| Compound | Symmetry | Case | Method | Remark | Result |
|---|---|---|---|---|---|
| Ag2 Cu1 Sn1 | P4/mmm, tetragonal | - | PBEsol | - | E_form 0.0 eV atom⁻¹ |
| TlCd2BO3BrCl | R3 | - | PBEsol | - | CBM effective mass 0.83 mₑ |
| N2 Na2 Si1 | C2/m, monoclinic | - | PBEsol | doubtful: it relaxed to a cell whose proportions differ from the given one's by over 8% | wavenumber of the lowest-lying optical phonon at the Brillouin zone centre (negative if imaginary) 108.1 cm⁻¹ |
| Al3 As5 B1 Ga1 | Imm2, orthorhombic | - | PBEsol | - | bulk modulus K 79 GPa |
| F1 In1 Mo1 O4 | C2/m, monoclinic | P = 3 GPa | r2SCAN | without LO-TO splitting | highest Γ-point phonon frequency 1001 cm⁻¹ |
| Pb2CdS2Se | I4/mmm | - | PET-MAD-S 1.6 (machine-learned potential) | - | mean atomic volume 26 Å³ per atom |
| cubic Laves phase YbCo2 | - | +3% biaxial strain parallel to (001), zero out-of-plane strain | r2SCAN | - | wavenumber of the lowest-lying optical phonon at the Brillouin zone centre (negative if imaginary) 101.0 cm⁻¹ |
| Cd1 Hg1 Se1 Te3 Zn2 | Cm, monoclinic | - | PET-OMAD-S (machine-learned potential) | - | E_form -0.4 eV atom⁻¹ |